DFT results

| formula | system | theory | remark | most stable defect charge state with the Fermi energy at the amorphous InGaZn<sub>4</sub>O<sub>7</sub> valence-band edge [e] | stable charge state at the CBM of amorphous InGaZn<sub>4</sub>O<sub>7</sub> [e] |
|---|---|---|---|---|---|
| O interstitial near the amorphous Al<sub>2</sub>O<sub>3</sub>/amorphous InGaZn<sub>4</sub>O<sub>7</sub> interface | InGaZn<sub>4</sub>O<sub>7</sub> (amorphous), 0.6 Å in from interface 2, first coordination shell 1 In + 1 O + 1 Zn at defect charge 0 vs. 1 Al + 2 In + 1 Zn at -2 | HISS | one site in one model; shallow levels aren't counted | 0.00 | -2 |
| Zn on Hf's site near the interface of amorphous HfO2 on amorphous InGaZn4O7 | 1.0 Å into the amorphous HfO2 from interface 1, at a site bonded to 5 O | r2SCAN | one site in one model; shallow levels aren't counted | 2 | -2 |